Calculated properties

intermediate of the gas-phase reaction WCl5 + Si(NH2)4 → W(NHSi(NH2)3)Cl4 + HCl, doublet, whose only reacting bonds are the old H-N and the new W-N; second reactant: a molecular model of an amino group; surface modeled: silicon nitride by ωB97X-V -> W-N distance (additional bond between the two reactants) 2.21 Å, W-N Mayer bond order (additional bond between the two reactants) 0.64, Cl-Si distance (additional bond between the two reactants) 3.20 Å, Cl-Si Mayer bond order (additional bond between the two reactants) 0.16, Cl-H distance (additional bond between the two reactants) 2.28 Å, Cl-H Mayer bond order (additional bond between the two reactants) 0.15